Computed values

Formula	Symmetry	Functional	Remark	Mixing enthalpy with respect to I4/m TiAu₄ and I4/m ZrAu₄ [meV atom⁻¹]
ordered Zr₀.₅Ti₀.₅Au₄	P4/m	r2SCAN+rVV10	doubtful: it includes the strain energy of another functional's geometry	0.782